crystal, space group, system, measured, theory, electron work function [eV]
(0001) Zr6CuBi2 surface, P-62m, "top layer Zr3Cu, then Zr3Bi2", -, r²SCAN, 3.36
(1 0 1) FePd3 surface, I4/mmm, "top layer half a plane of Fe, then Pd", -, r²SCAN, 4.36
(10-10) hexagonal tungsten disilicide surface, P6_222, "top layer 2 Si, then Si", WSi2 (I4/mmm): work function 4.7 eV (300 K), r²SCAN, 4.78
(1 1 1) half-Heusler MnNiSb surface, F-43m, "top layer Sb, then Ni", -, r²SCAN, 4.81
(1 1 0) MnCo3Ga2 surface, Cmmm, "top layer half a plane of Mn, then Co", -, r²SCAN, 3.96
Tb4PtGa12, Im-3m, "(100) surface, ending in half a plane of Ga over PtGa8", -, r²SCAN, 4.31
(0 0 1) Sc6InS3 surface, P2_1/m, "top layer half a plane of Sc, then half a plane of S, half a plane of Sc, half a plane of Sc, half a plane of S, half a plane of Sc and In", -, r²SCAN, 3.33
(0001) GdCd2 surface, P6/mmm, "top layer half a plane of Gd, then 2 Cd", -, r²SCAN, 2.75